Calculated properties

According to harmonic transition-state theory on RPBE//rev-vdW-DF2, the reaction Me-amd* → CH3NC(CH3)NCH2* + H* on Ru(10-15) precovered with 17.7 Si per nm² (1.35 nm² cell, Me-amd: N,N'-dimethylacetamidinate) (remark: the surface itself rearranges; the layer rearranges into a lower form than its reference; the layer is metastable; a lower path, on which other bonds change too, may exist) has a log10(k_f/s⁻¹) at 200 °C of -4.3, a log10(k_f/s⁻¹) at 300 °C of -1.4 and a log10(k_f/s⁻¹) at 400 °C of 0.8.

According to harmonic transition-state theory on optB88-vdW//rev-vdW-DF2, the reaction SiCH3* + H* → CH4* + Si* on Mo/Si-terminated tetragonal MoSi2(110) (remark: the same calculation in rev-vdW-DF2 missed its lab check on barriers) has a log10 of the forward rate constant in s⁻¹ at 200 °C, per site at unit coverages of -11.5, a log10 of the forward rate constant in s⁻¹ at 300 °C, per site at unit coverages of -7.3, a log10 of the forward rate constant in s⁻¹ at 400 °C, per site at unit coverages of -4.4 and a base-10 logarithm of the per-site reverse rate constant in s⁻¹ at 300 °C and unit coverages of -6.9.

At the harmonic transition-state theory on optB88-vdW//rev-vdW-DF2 level, the elementary step SiH₃N(CH₃)₂* → SiH₂N(CH₃)₂* + H* on the Si termination of NiSi₂(111) at 15.6 nm⁻² Ni precoverage (surface cell area 1.15 nm²) (remark: the same calculation in rev-vdW-DF2 missed its lab check on clean surfaces' barriers; may be too fast, as any rise to the separated fragments isn't counted) shows a log10(k_f/s⁻¹) at 200 °C of 7.3, a log10(k_f/s⁻¹) at 300 °C of 8.3, a log10(k_f/s⁻¹) at 400 °C of 9.0 and a log₁₀ of the surface reaction probability per collision from the gas phase at 300 °C of 0.0.

At the harmonic transition-state theory on rev-vdW-DF2 level, CH₂C(CH₂)NH* → CH₂C(CH₂)N* + H* on Hf/N-terminated HfN(100) (remark: this method missed its lab check on barriers) shows a log10(k_f/s⁻¹) at 200 °C of -1.4, a log10(k_f/s⁻¹) at 300 °C of 1.1, a log10(k_f/s⁻¹) at 400 °C of 2.9 and a base-10 logarithm of the per-site reverse rate constant in s⁻¹ at 300 °C and unit coverages of 1.6.

At the harmonic transition-state theory on rev-vdW-DF2 level, the reaction SiH3CH3* → SiH2CH3* + H* on Si/Ti-terminated C54-TiSi2(131) (axes a < b < c) (remark: this method missed its lab check on barriers) shows a log10(k_f/s⁻¹) at 200 °C of 12.5, a log10(k_f/s⁻¹) at 300 °C of 12.5, a log10(k_f/s⁻¹) at 400 °C of 12.5, a base-10 logarithm of the per-site reverse rate constant in s⁻¹ at 300 °C and unit coverages of 7.3 and a log₁₀ of the surface reaction probability per collision from the gas phase at 300 °C of 0.0.

According to harmonic transition-state theory on optB88-vdW//rev-vdW-DF2, the transfer of one hydrogen atom from H₂O* to the surface, leaving OH*, on Rh(211) initially covered with 1.7 Cp rings/nm² (surface cell area 1.78 nm²) (remark: the same calculation in rev-vdW-DF2 missed its lab check on clean surfaces' barriers; the search may have missed a lower arrangement of the layer) has a log10(k_f/s⁻¹) at 200 °C of 6.4, a log10(k_f/s⁻¹) at 300 °C of 7.4, a log10(k_f/s⁻¹) at 400 °C of 8.1 and a base-10 logarithm of the per-site reverse rate constant in s⁻¹ at 300 °C and unit coverages of 2.9.

According to harmonic transition-state theory on RPBE//rev-vdW-DF2, the reaction WBr5* → WBr4* + Br* on Si-terminated tetragonal WSi2(112) precovered with 5.6 I per nm² (1.24 nm² cell) (remark: the surface itself rearranges; the layer has a lower arrangement that the search missed; the layer rearranges into a higher form than its reference, and a lower one may exist; may include a further rebuilding of the surface; may be too fast, as any rise to the separated fragments isn't counted; the reactant is unbound in this method, so this means little) has a log10(k_f/s⁻¹) at 200 °C of -3.6, a log10(k_f/s⁻¹) at 300 °C of -0.9 and a log10(k_f/s⁻¹) at 400 °C of 1.1.

According to harmonic transition-state theory on rev-vdW-DF2, ligand dissociation Ti(CH₃CH(CH₂)O)* → Ti* + CH₃CH(CH₂)O* on the mixed Si/Ti-terminated (0001) face of Ti₅Si₃ (remark: this method missed its lab check on barriers; the barrier may be too low, as DFT didn't follow the whole path) has a log10(k_f/s⁻¹) at 200 °C of -1.5, a log10(k_f/s⁻¹) at 300 °C of 1.0 and a log10(k_f/s⁻¹) at 400 °C of 2.7.

According to harmonic transition-state theory on optB88-vdW//rev-vdW-DF2, the dissociation of adsorbed AlH(CH₃)₂ into adsorbed AlH(CH₃) and CH₃ on the Al-terminated θ-CuAl₂(001) surface bearing 2.2 hfac per nm² (1.83 nm² cell, hfac: hexafluoroacetylacetonate) (remark: the same calculation in rev-vdW-DF2 missed its lab check on clean surfaces' barriers; the layer rearranges into a lower form than its reference; counts from the reactant's rearranged layer; the search may have missed a lower arrangement of the layer) has a log10(k_f/s⁻¹) at 200 °C of 10.4, a log10(k_f/s⁻¹) at 300 °C of 10.9 and a log10(k_f/s⁻¹) at 400 °C of 11.2.

According to harmonic transition-state theory on r²SCAN+rVV10//rev-vdW-DF2, the reaction SiH4* + Cl* → SiH3* + HCl* on Ni-terminated δ-Ni2Si(100) (axes b < a < c) precovered with 5.7 Cl per nm² (surface cell area 1.05 nm²) (remark: the same calculation in rev-vdW-DF2 missed its lab check on clean surfaces' barriers; the barrier may be too high, as the path starts above the reactants' lowest state) has a log10 of the forward rate constant in s⁻¹ at 200 °C, per site at unit coverages of -5.2, a log10 of the forward rate constant in s⁻¹ at 300 °C, per site at unit coverages of -1.9 and a log10 of the forward rate constant in s⁻¹ at 400 °C, per site at unit coverages of 0.4.

According to harmonic transition-state theory on rev-vdW-DF2, the reaction RhCl3* → RhCl2* + Cl* on Al/Rh-terminated RhAl(110) precovered with 11.9 H per nm² (1.01 nm² cell) (remark: this method missed its lab check on clean surfaces' barriers; it may split as it lands; may be too fast, as any rise to the separated fragments isn't counted) has a log10(k_f/s⁻¹) at 200 °C of 6.9, a log10(k_f/s⁻¹) at 300 °C of 8.0 and a log10(k_f/s⁻¹) at 400 °C of 8.7.

According to harmonic transition-state theory on RPBE//rev-vdW-DF2, the reaction Ru(chd)* → Ru(cyclo[CH2CHCHCHCHCH])* + H* on Al/Ru-terminated RuAl(110) (chd: 1,3-cyclohexadiene) (remark: the barrier may be too low, as DFT didn't follow the whole path) has a log10(k_f/s⁻¹) at 200 °C of 9.7, a log10(k_f/s⁻¹) at 300 °C of 10.2 and a log10(k_f/s⁻¹) at 400 °C of 10.7.